Calculated properties

Task: estimate the r²SCAN+rVV10 result for MgH10As4O16 (space group P-1).
Answer: electric field gradient (EFG) Vzz at magnesium nuclei -0.80 ×10²¹ V/m², EFG asymmetry parameter η at the Mg site 0.47, absolute value of the nuclear quadrupole coupling constant of magnesium 3.86 MHz and highest nuclear quadrupole resonance frequency of magnesium 1.11 MHz